formula; theory; remark; activation energy from the adsorbed reactant [eV]
reaction AlH(EtCp)* → Al(EtCp)* + H* on Al-terminated RuAl(100); optB88-vdW//rev-vdW-DF2; "the same calculation in rev-vdW-DF2 missed its lab check; the top lies below the separated reactants or products"; 0.54
the reaction CH3C(O)2CHC(CH2)O* → CH3C(O)2CHC(CH)O* + H* on Ru(10-15); RPBE//rev-vdW-DF2; -; 1.14